Calculated properties

With DFT (r2SCAN), we obtain for thortveitite-type Sc<sub>2</sub>Ge<sub>2</sub>O<sub>7</sub> a calculated smallest direct gap of 5.169 eV.
Calculations on Ba<sub>3</sub>BeN<sub>2</sub>S [P4/mmm] with LAK yield a formation energy of -1.15 eV per atom.
Calculations on BaLaTe<sub>2</sub> [R-3m] (-1% (0001) biaxial strain) with HSEsol+SOC yield a calculated band gap of 0.00 eV.
Calculations on Cu<sub>4</sub>Ni [C2/m] with DFT (LDA) yield a volume of 10.6 Å³ per atom.
With r²SCAN+SOC, we obtain for Ta<sub>4</sub>Au [Fmmm] (-3% (010) biaxial strain) a density of states within about 0.2 eV of the Fermi level of 0.868 states/eV per atom.
With DFT (r2SCAN), we obtain for ordered HfPtZn<sub>0.5</sub>Hg<sub>0.5</sub> [C2/m] ((001) in-plane biaxial strain of +1.6%, no out-of-plane cell relaxation) a density of states within about 0.2 eV of the Fermi level of 0.354 states/eV per atom, an energy relative to the unstrained cell of 10.05 meV/atom and a mean in-plane stress, positive in tension of 5.429 GPa.
With PET-OMat-S (machine-learned potential), we obtain for Na<sub>4</sub>Au<sub>2</sub>PBi [Amm2] a formation energy of -0.42 eV per atom.
Calculations on LaIrGa3 [Fmm2] with OFR2 yield a volume of 19.4 Å³ per atom.
With PET-OMAD-S (machine-learned potential), we obtain for CsGeSbCl<sub>6</sub> [P312] a volume of 34.8 Å³ per atom.
Calculations on AgMg2AlSe4 [I-42m] with DFT (r2SCAN) yield a long-wavelength refractive index (mean over directions) of 2.246 and a birefringence (extraordinary less ordinary index) of -0.056.
With OFR2, we obtain for LiMgIrSn [F-43m] a calculated band gap of 0.00 eV.
Calculations on LiZnAsO4 [I-4] (on the lattice of LiZnPO4) with hybrid DFT (HSE06) yield a calculated smallest direct gap of 5.649 eV.
Calculations on TaNb<sub>3</sub>W<sub>2</sub>C<sub>3</sub> [P3m1] with OFR2 (remark: doubtful: it includes the strain energy of another functional's geometry) yield a formation energy of -0.45 eV per atom.
With HISS, we obtain for Y<sub>2</sub>AlSi<sub>2</sub> [Immm] ((001) in-plane biaxial strain of +1%, no out-of-plane cell relaxation) a calculated band gap of 0.00 eV.
With DFT (LDA), we obtain for SiP [R3m] an energy relative to the R-3m structure of -1.52 meV/atom.
With hybrid DFT (HSE06), we obtain for In<sub>2</sub>Al<sub>2</sub>NP<sub>3</sub> [Pmm2] (uniaxially strained by +3% along [010], zero transverse strain) a calculated band gap of 0.71 eV.